DFT results

With HSE06 on r²SCAN geometries, we obtain for the coherent twin boundary on (111) in AlSb [F-43m] (a rotation twin, with 10×10²⁰ free electrons per cm³) (remark: not checked against measurements; the cell has little or no gap) a fault energy of 8.5 mJ/m².